Relaxed structures from a DFT study of interstitial F at the Si core of the 90° Shockley partial in SiC (F-43m)

They can include metastable forms and reference structures, such as a clean host or a free molecule. Learned potentials proposed many of the starting structures, and made any amorphous part.

The defect in the dipole's cell (C288FSi288, charge -3), relaxed in r2SCAN:
577
Lattice="15.0888 -15.1411 0.0158 16.9147 15.1411 -0.0209 0 0 12.3218" pbc="T T T"
Si 17.456 -12.283 0.014
C 12.053 -10.42 0.012
C 17.392 -10.397 0.009
Si 13.834 -9.778 0.011
C 8.44 -7.89 0.019
C 13.82 -7.888 0.007
Si 15.603 -7.251 0.007
C 15.641 -5.366 0.005
C 20.923 -5.376 0.006
Si 22.693 -4.781 0.021
Si 6.607 -4.693 0.014
Si 17.426 -4.729 0.003
C 22.75 -2.897 0.023
C 27.845 -2.918 0.007
C 6.532 -2.802 0.01
C 17.538 -2.845 0
Si 2.877 -2.196 0.013
Si 14.031 -2.198 0
C 2.613 -0.307 0.035
C 14.308 -0.312 -0.001
Si 0.811 0.321 0.006
Si 6.047 0.373 0.027
C 16.288 2.214 -0.004
C 27.265 2.155 0.006
Si 18.085 2.842 -0.006
Si 29.041 2.829 -0.005
C 18.159 4.736 0
C 23.549 4.681 0.03
C 12.876 4.771 0.004
Si 25.349 5.33 0.007
Si 14.637 5.377 0.001
Si 19.952 5.354 0.005
C 9.338 7.247 -0.003
C 14.64 7.258 0.005
C 19.968 7.255 0.003
Si 11.104 7.852 0.019
Si 16.404 7.887 0
Si 21.757 7.888 0.008
C 11.08 9.716 0.047
C 16.364 9.776 -0.004
C 21.731 9.79 -0.002
Si 12.826 10.353 0.006
Si 18.13 10.409 -0.006
C 18.03 12.299 -0.014
Si 14.47 12.906 -0.017
Si 10.906 0.496 0.134
Si 23.538 2.757 0.065
Si 24.518 -2.322 0.171
C 25.057 -0.498 0.606
Si 8.802 0.581 1.202
C 26.592 -0.495 1.317
C 13.05 -12.939 1.548
C 20.027 -10.361 1.535
Si 16.503 -9.769 1.549
C 11.129 -7.896 1.549
C 16.488 -7.886 1.546
C 21.772 -7.875 1.539
Si 12.927 -7.254 1.549
Si 18.256 -7.245 1.545
C 12.964 -5.36 1.548
C 18.288 -5.368 1.543
Si 9.359 -4.698 1.53
Si 14.767 -4.728 1.545
Si 20.059 -4.747 1.545
C 20.147 -2.866 1.539
C 9.383 -2.83 1.51
C 14.881 -2.839 1.546
Si 11.331 -2.166 1.53
Si 16.693 -2.203 1.538
C 22.174 -0.379 1.49
C 16.945 -0.318 1.525
Si 18.762 0.312 1.497
Si 30.173 0.311 1.513
C 3.257 2.23 1.537
C 13.657 2.224 1.538
C 18.966 2.202 1.528
C 8.423 2.374 1.488
Si 15.433 2.847 1.538
Si 20.793 2.805 1.533
Si 4.979 2.91 1.521
Si 10.201 2.945 1.514
C 15.502 4.739 1.541
C 20.849 4.71 1.543
C 26.244 4.662 1.54
C 10.222 4.802 1.538
Si 6.694 5.41 1.511
Si 11.993 5.38 1.542
Si 17.28 5.366 1.54
C 17.293 7.261 1.541
Si 13.75 7.871 1.546
Si 19.074 7.89 1.541
C 13.714 9.75 1.549
C 19.041 9.788 1.537
Si 15.464 10.393 1.537
Si 20.823 10.431 1.536
C 15.37 12.28 1.525
Si 17.11 12.929 1.525
C 16.886 14.82 1.521
Si 14.812 -12.295 1.552
C 14.736 -10.409 1.55
Si 11.129 -9.806 1.553
Si 23.543 -7.29 1.55
Si 7.539 -7.241 1.56
C 23.539 -5.441 1.559
C 7.538 -5.321 1.552
Si 25.288 -4.837 1.625
C 3.823 -2.812 1.558
Si 21.918 -2.267 1.553
Si 26.963 -2.331 1.554
Si 5.617 -2.145 1.565
C 5.325 -0.254 1.621
C 11.773 -0.297 1.597
Si 3.481 0.343 1.569
Si 13.506 0.327 1.556
Si 26.264 2.728 1.554
Si 22.653 5.328 1.569
C 11.99 7.246 1.556
C 22.663 7.246 1.551
C 25.261 -2.994 1.715
C 24.382 2.108 1.657
Si 23.917 0.234 1.868
C 9.089 -0.281 2.899
Si 8.6 -2.123 3.027
C 29.278 -0.339 3.012
Si 21.337 0.272 3.019
Si 27.4 0.264 2.964
Si 7.569 2.969 3.028
C 15.712 -12.928 3.091
Si 17.463 -12.284 3.096
C 12.049 -10.428 3.09
C 17.392 -10.402 3.089
Si 13.831 -9.782 3.089
Si 19.147 -9.755 3.085
C 8.441 -7.891 3.099
C 13.821 -7.893 3.087
C 19.128 -7.885 3.084
Si 15.603 -7.254 3.086
Si 20.89 -7.267 3.082
Si 10.24 -7.242 3.092
C 15.643 -5.369 3.084
C 20.899 -5.411 3.085
C 10.262 -5.33 3.084
Si 22.663 -4.84 3.092
Si 12.082 -4.71 3.089
Si 17.426 -4.73 3.082
Si 6.652 -4.642 3.095
C 22.674 -3.015 3.089
C 27.847 -2.904 3.102
C 12.173 -2.816 3.1
C 17.535 -2.848 3.078
C 6.636 -2.674 3.098
Si 2.868 -2.198 3.09
Si 14.027 -2.195 3.09
Si 19.32 -2.219 3.076
C 2.62 -0.307 3.092
C 14.308 -0.311 3.109
C 19.551 -0.333 3.055
Si 0.822 0.322 3.074
Si 10.868 0.343 3.075
Si 16.11 0.319 3.084
C 11.013 2.24 3.054
C 16.292 2.212 3.076
C 21.661 2.16 3.096
C 27.241 2.16 3.066
C 5.816 2.356 3.075
Si 12.792 2.85 3.07
Si 18.09 2.839 3.072
Si 29.03 2.818 3.062
C 12.849 4.736 3.082
C 18.164 4.737 3.078
C 23.547 4.681 3.129
C 7.573 4.82 3.053
Si 25.35 5.326 3.087
Si 9.343 5.402 3.073
Si 14.622 5.359 3.081
Si 19.959 5.358 3.083
C 14.631 7.244 3.085
C 9.336 7.257 3.083
C 19.977 7.265 3.081
Si 11.106 7.847 3.102
Si 16.399 7.88 3.081
Si 21.771 7.903 3.086
C 11.089 9.701 3.129
C 16.36 9.77 3.077
C 21.759 9.827 3.078
Si 12.825 10.356 3.094
Si 18.125 10.405 3.075
C 18.024 12.295 3.066
Si 14.464 12.915 3.056
Si 6.016 0.503 3.22
Si 23.528 2.759 3.187
Si 24.353 -2.346 3.268
C 23.849 -0.514 3.73
Si 8.111 0.505 4.255
C 22.308 -0.498 4.404
C 26.735 -0.383 4.549
C 13.036 -12.943 4.624
Si 14.806 -12.301 4.63
C 14.733 -10.413 4.63
C 20.026 -10.36 4.635
Si 11.149 -9.785 4.633
Si 16.501 -9.772 4.629
C 11.141 -7.887 4.628
C 16.485 -7.889 4.627
C 21.773 -7.872 4.625
Si 12.934 -7.252 4.627
Si 23.543 -7.279 4.638
Si 7.546 -7.232 4.639
Si 18.253 -7.249 4.624
C 12.972 -5.361 4.624
C 18.283 -5.374 4.624
C 23.54 -5.425 4.645
C 7.55 -5.304 4.635
Si 20.054 -4.759 4.623
Si 9.37 -4.669 4.625
Si 14.774 -4.73 4.624
C 20.134 -2.888 4.619
C 3.804 -2.831 4.627
C 14.891 -2.846 4.623
C 9.404 -2.738 4.628
Si 21.9 -2.323 4.611
Si 26.957 -2.274 4.632
Si 11.303 -2.156 4.65
Si 16.698 -2.204 4.62
Si 5.577 -2.148 4.63
C 16.948 -0.319 4.619
Si 13.442 0.334 4.641
Si 18.744 0.316 4.602
Si 30.152 0.307 4.572
C 3.251 2.229 4.627
C 13.64 2.221 4.617
C 18.955 2.208 4.616
C 8.434 2.323 4.552
Si 15.428 2.842 4.614
Si 20.776 2.822 4.621
Si 26.334 2.806 4.639
Si 4.977 2.912 4.626
Si 10.196 2.898 4.593
C 15.498 4.735 4.62
C 20.844 4.723 4.627
C 26.278 4.707 4.624
C 10.215 4.769 4.608
Si 22.647 5.341 4.649
Si 6.695 5.41 4.601
Si 11.986 5.367 4.624
Si 17.279 5.362 4.619
C 11.987 7.236 4.638
C 17.291 7.256 4.62
C 22.665 7.259 4.632
Si 13.748 7.863 4.626
Si 19.072 7.885 4.62
C 13.715 9.74 4.627
C 19.037 9.781 4.615
Si 15.462 10.393 4.616
Si 20.817 10.421 4.616
C 15.368 12.285 4.603
Si 17.109 12.93 4.603
C 16.887 14.822 4.587
Si 25.297 -4.826 4.684
C 25.276 -2.974 4.741
C 5.163 -0.282 4.688
C 11.578 -0.268 4.688
Si 3.42 0.335 4.651
C 24.555 2.141 4.742
Si 24.986 0.261 4.954
C 7.828 -0.282 5.974
Si 21.512 0.263 6.049
Si 8.329 -2.14 6.098
C 19.643 -0.335 6.1
C 29.36 -0.342 6.128
Si 16.102 0.32 6.148
Si 27.565 0.263 6.082
C 21.693 2.162 6.137
C 5.873 2.257 6.15
Si 7.591 2.931 6.108
C 7.577 4.791 6.132
Si 9.344 5.387 6.147
C 18.028 12.298 6.147
Si 14.469 12.905 6.144
C 15.706 -12.928 6.173
Si 17.456 -12.284 6.176
C 12.054 -10.423 6.173
C 17.392 -10.398 6.171
Si 13.834 -9.779 6.172
Si 19.144 -9.739 6.166
C 8.444 -7.884 6.18
C 13.822 -7.89 6.169
C 19.132 -7.867 6.165
Si 15.604 -7.252 6.168
Si 10.243 -7.244 6.166
Si 20.9 -7.247 6.165
C 15.644 -5.368 6.166
C 20.922 -5.376 6.168
C 10.274 -5.335 6.153
Si 22.693 -4.781 6.183
Si 6.605 -4.695 6.174
Si 12.094 -4.717 6.164
Si 17.427 -4.73 6.164
C 22.75 -2.897 6.185
C 27.844 -2.919 6.168
C 6.526 -2.803 6.17
C 12.2 -2.828 6.16
C 17.54 -2.846 6.16
Si 2.874 -2.196 6.174
Si 14.039 -2.201 6.16
Si 19.332 -2.216 6.151
C 2.613 -0.308 6.197
C 14.304 -0.316 6.158
Si 0.81 0.321 6.167
Si 6.055 0.359 6.184
C 16.286 2.212 6.156
C 27.265 2.154 6.167
C 11.072 2.345 6.15
Si 18.085 2.842 6.154
Si 23.539 2.758 6.225
Si 29.041 2.827 6.156
Si 12.828 2.892 6.158
C 18.159 4.736 6.161
C 23.551 4.684 6.19
C 12.869 4.763 6.165
Si 25.351 5.332 6.168
Si 14.633 5.373 6.162
Si 19.953 5.355 6.165
C 9.337 7.244 6.158
C 14.637 7.254 6.166
C 19.969 7.256 6.164
Si 11.103 7.85 6.179
Si 16.402 7.885 6.161
Si 21.759 7.889 6.169
C 11.08 9.714 6.208
C 16.363 9.774 6.157
C 21.732 9.792 6.159
Si 12.825 10.352 6.167
Si 18.128 10.408 6.155
Si 24.518 -2.322 6.332
Si 10.921 0.493 6.295
C 25.057 -0.499 6.767
Si 8.825 0.497 7.345
C 26.592 -0.496 7.478
C 9.413 -2.735 7.606
C 8.451 2.317 7.633
C 13.05 -12.939 7.709
Si 14.812 -12.295 7.713
C 14.736 -10.41 7.711
C 20.028 -10.365 7.694
Si 11.13 -9.807 7.712
Si 16.502 -9.769 7.71
C 11.132 -7.898 7.707
C 16.488 -7.886 7.708
C 21.772 -7.879 7.7
Si 12.929 -7.255 7.709
Si 23.542 -7.291 7.711
Si 7.547 -7.231 7.722
Si 18.256 -7.245 7.706
C 12.968 -5.36 7.708
C 18.288 -5.367 7.704
C 23.538 -5.442 7.719
C 7.551 -5.299 7.711
Si 9.375 -4.664 7.672
Si 14.771 -4.729 7.706
Si 20.059 -4.746 7.706
C 20.148 -2.865 7.7
C 3.822 -2.812 7.717
C 14.885 -2.841 7.704
Si 21.918 -2.266 7.714
Si 26.962 -2.331 7.715
Si 11.349 -2.154 7.688
Si 16.698 -2.203 7.697
Si 5.611 -2.146 7.733
C 22.174 -0.379 7.651
C 11.769 -0.298 7.74
C 16.953 -0.318 7.68
Si 3.483 0.343 7.729
Si 13.518 0.324 7.715
Si 18.767 0.313 7.655
Si 30.173 0.31 7.674
C 3.259 2.229 7.698
C 13.655 2.221 7.698
C 18.968 2.203 7.687
Si 26.264 2.728 7.714
Si 15.434 2.846 7.699
Si 20.795 2.807 7.693
Si 4.984 2.905 7.683
Si 10.205 2.947 7.685
C 15.501 4.738 7.702
C 20.851 4.713 7.704
C 26.244 4.663 7.701
C 10.219 4.799 7.697
Si 22.656 5.332 7.73
Si 6.696 5.404 7.671
Si 11.992 5.378 7.705
Si 17.28 5.366 7.701
C 11.989 7.244 7.717
C 17.293 7.261 7.702
C 22.668 7.254 7.711
Si 13.749 7.87 7.708
Si 19.074 7.89 7.702
C 13.714 9.749 7.709
C 19.041 9.788 7.697
Si 15.463 10.393 7.698
Si 20.823 10.43 7.698
C 15.37 12.279 7.686
Si 17.109 12.929 7.686
C 16.886 14.82 7.682
Si 25.287 -4.838 7.786
C 5.334 -0.256 7.779
C 24.383 2.109 7.818
C 25.261 -2.995 7.876
Si 23.917 0.235 8.029
C 9.11 -0.283 9.079
Si 27.4 0.264 9.125
C 17.392 -10.402 9.25
Si 19.146 -9.755 9.244
C 13.821 -7.893 9.248
C 19.127 -7.885 9.244
Si 15.603 -7.253 9.247
Si 20.889 -7.267 9.241
Si 10.241 -7.239 9.243
C 15.643 -5.369 9.245
C 20.898 -5.411 9.246
C 10.263 -5.326 9.225
Si 12.083 -4.705 9.247
Si 17.425 -4.73 9.244
C 22.674 -3.015 9.25
C 17.535 -2.847 9.24
Si 14.031 -2.192 9.248
Si 19.32 -2.218 9.237
Si 8.606 -2.124 9.184
C 19.551 -0.332 9.216
C 29.278 -0.339 9.173
Si 0.823 0.322 9.234
Si 16.122 0.32 9.238
Si 21.337 0.272 9.179
C 11.02 2.25 9.215
C 16.298 2.214 9.235
C 27.241 2.16 9.226
C 5.823 2.353 9.234
Si 18.093 2.84 9.232
Si 29.029 2.818 9.222
Si 7.583 2.946 9.183
Si 12.8 2.855 9.235
C 12.851 4.74 9.243
C 18.166 4.738 9.238
C 7.578 4.804 9.205
Si 25.351 5.327 9.247
Si 9.343 5.401 9.234
Si 14.625 5.361 9.243
Si 19.961 5.359 9.243
C 14.632 7.246 9.245
C 9.336 7.256 9.242
C 19.978 7.266 9.241
Si 16.4 7.881 9.241
Si 21.772 7.904 9.247
C 16.361 9.771 9.238
C 21.761 9.828 9.238
Si 18.126 10.406 9.236
C 18.025 12.296 9.227
Si 14.464 12.915 9.218
C 15.713 -12.928 9.252
Si 17.463 -12.284 9.256
C 12.049 -10.428 9.251
Si 13.831 -9.782 9.25
C 8.442 -7.89 9.258
Si 22.662 -4.841 9.253
Si 6.654 -4.64 9.259
C 27.847 -2.904 9.263
C 12.177 -2.811 9.252
C 6.638 -2.673 9.252
Si 2.869 -2.198 9.253
C 2.622 -0.307 9.251
C 14.331 -0.31 9.257
Si 10.901 0.352 9.252
C 21.661 2.16 9.257
Si 23.529 2.76 9.347
C 23.548 4.682 9.29
Si 11.106 7.847 9.263
C 11.089 9.7 9.29
Si 12.825 10.356 9.255
Si 24.353 -2.346 9.429
Si 6.021 0.5 9.384
C 23.849 -0.514 9.891
Si 8.111 0.507 10.435
C 22.307 -0.498 10.565
C 9.379 -2.819 10.729
C 26.735 -0.383 10.709
Si 30.152 0.308 10.733
C 8.439 2.327 10.72
C 16.888 14.823 10.747
C 13.036 -12.942 10.785
Si 14.806 -12.3 10.79
C 14.732 -10.413 10.791
C 20.026 -10.359 10.792
Si 11.148 -9.783 10.792
Si 16.501 -9.771 10.79
C 11.139 -7.883 10.785
C 16.485 -7.888 10.788
C 21.774 -7.874 10.781
Si 23.544 -7.279 10.798
Si 7.54 -7.238 10.8
Si 12.932 -7.25 10.786
Si 18.253 -7.249 10.784
C 12.969 -5.36 10.783
C 18.283 -5.374 10.785
C 23.541 -5.425 10.805
C 7.541 -5.32 10.795
Si 20.053 -4.759 10.784
Si 25.297 -4.826 10.845
Si 9.358 -4.693 10.771
Si 14.771 -4.728 10.785
C 20.133 -2.888 10.781
C 3.808 -2.829 10.787
C 14.889 -2.844 10.783
Si 21.9 -2.323 10.772
Si 26.957 -2.273 10.793
Si 16.696 -2.202 10.78
Si 5.586 -2.146 10.8
Si 11.297 -2.135 10.809
C 5.161 -0.279 10.849
C 16.949 -0.318 10.78
C 11.672 -0.22 10.813
Si 3.421 0.335 10.81
Si 13.472 0.348 10.787
Si 18.744 0.316 10.763
C 3.25 2.23 10.785
C 13.659 2.234 10.775
C 18.956 2.208 10.777
Si 15.437 2.849 10.775
Si 20.775 2.821 10.782
Si 26.334 2.806 10.799
Si 4.976 2.914 10.784
Si 10.204 2.903 10.762
C 15.503 4.74 10.781
C 20.843 4.722 10.788
C 26.278 4.707 10.784
C 10.216 4.774 10.768
Si 22.646 5.339 10.81
Si 6.696 5.407 10.755
Si 11.988 5.369 10.787
Si 17.282 5.365 10.779
C 11.988 7.238 10.799
C 17.293 7.259 10.78
C 22.662 7.254 10.792
Si 13.749 7.865 10.788
Si 19.073 7.886 10.781
C 13.716 9.742 10.788
C 19.038 9.782 10.776
Si 15.463 10.395 10.777
Si 20.819 10.423 10.778
C 15.369 12.286 10.764
Si 17.11 12.931 10.764
C 25.276 -2.974 10.901
C 24.555 2.14 10.903
Si 24.986 0.26 11.115
C 7.797 -0.256 12.159
Si 21.51 0.262 12.211
Si 27.565 0.263 12.243
C 15.706 -12.928 12.333
Si 19.145 -9.738 12.326
C 19.133 -7.866 12.325
Si 10.24 -7.245 12.326
Si 20.901 -7.247 12.323
C 10.265 -5.345 12.314
Si 12.086 -4.716 12.322
C 12.202 -2.834 12.32
Si 19.33 -2.216 12.313
Si 8.371 -2.13 12.267
F 10.064 -1.158 12.264
C 19.64 -0.335 12.263
C 29.36 -0.341 12.288
Si 16.1 0.32 12.312
C 21.691 2.16 12.299
C 5.863 2.269 12.31
C 11.087 2.361 12.306
Si 7.58 2.948 12.269
Si 12.835 2.898 12.315
C 7.574 4.804 12.289
Si 9.345 5.39 12.309
